DFT-r2SCAN gives one extra Sn atom in vanadium aluminium carbide (P6_3/mmc) (occupying an Al site after displacing its Al atom) a local magnetic moment on Sn of 0 μB, a relaxation volume ΔV_rel of 21.3 Å^3, a shortest Sn-V interatomic distance of 2.72 angstrom and a shortest Sn-Al interatomic distance of 2.94 angstrom.